Ba3MgRuIrO9 (space group #164), 193Ir Mössbauer effect; r2SCAN; Ir isomer shift relative to Ir metal -0.07 mm/s
Hf3Co2IrGa3 (space group #189), 193Ir Mössbauer effect; r2SCAN; Ir isomer shift relative to Ir metal 0.45 mm/s
SrIrCu2 (space group R-3m), 193Ir Mössbauer spectrum; r2SCAN; Ir isomer shift relative to Ir metal 0.73 mm/s
IrNb4Se10 (space group P-1), 193Ir Mössbauer spectrum; r2SCAN+rVV10; Ir isomer shift relative to Ir metal -1.15 mm/s